Simulation summary

Crystal  Space group  Case  Theory  Remark  Result
ordered Sb2S1.5Se1.5  -  two-dimensional crystal, ε_biax = +4% in plane  DFT (PBEsol)  -  electron effective mass 0.13 m_e
Sn3C4  C2/m  -  hybrid DFT (HSE06)  doubtful: it includes the strain energy of another functional's geometry  formation energy 1.04 eV/atom